Computed values

r²SCAN gives intermetallic Mn<sub>2</sub>RhIn (space group F-43m, #216) (remark: not the ground state) a DOS within ~0.2 eV of E<sub>F</sub> of 0.312 states/eV per atom, a mean magnitude of the group velocity on the Fermi surface of 6.558 10⁵ m/s, a spin polarization ratio near the Fermi energy of 31.73 % and a max. atomic spin moment m<sub>s</sub> of 4.065 Bohr magnetons. non-SCC DFTB (tight binding) gives w-BN (shear strain of +2.25% between the [11-20] and [1-100] directions) an energy relative to the unstrained structure of 3.117 meV/atom and a shear stress component of 6.964 GPa. r²SCAN predicts that intermetallic Hf<sub>3</sub>Ti<sub>2</sub>In (space group Cmmm, #65) has a ΔE<sub>f</sub> of -0.09 eV atom⁻¹. HSE06 predicts that aluminum niobium oxide (AlNbO<sub>4</sub>) (space group F-43m, #216) (remark: without LO-TO splitting) has a highest phonon wavenumber at q = 0 (without LO–TO splitting) of 1065 1/cm. r²SCAN gives intermetallic Hf<sub>3</sub>Nb<sub>5</sub>Ru<sub>4</sub> (space group I4/mmm, #139) (uniaxially strained by +1% along [001]) a DOS within ~0.4 eV of E<sub>F</sub> of 0.701 states/eV per atom, an energy relative to the unstrained structure of 0.445 meV/atom and a stress along the uniaxial loading direction (positive for tension) of 1.108 GPa. PBE0 predicts that nickel gallium sulfide (NiGa<sub>2</sub>S<sub>4</sub>) (space group C2/m, #12) (uniaxially strained by -1.5% along [010]) has a max. atomic spin moment m<sub>s</sub> of 1.556 Bohr magnetons. r2SCAN+rVV10 predicts that manganese nickel selenide (MnNiSe<sub>2</sub>) (space group P-4m2, #115) (remark: doubtful: it relaxed to a cell whose proportions differ from the given one's by over 8%) has a volume of 20.8 Å^3/atom. LDA gives SnPbSi (space group Imm2) a Debye temperature Θ<sub>D</sub> from the average sound velocity of 215.3 K.